Computed values

The band of the Si-H stretch of SiH bonded to three Si (2 modes per cell) at the reacting site before the step SiH3* → SiH* + H2(g) (at two bonded surface atoms (Ge-SiH3 and Ge-H)) on otherwise H-covered Si(110) (1.3 nm² cell) was studied in r²SCAN+rVV10, where its intensity-weighted ⟨ν̃_harm⟩ equals 2152 cm-1, its anharmonic wavenumber estimated from a Morse potential equals 2072 cm-1 and its harmonic vibrational frequency upon H-to-D isotopic substitution equals 1547 cm-1.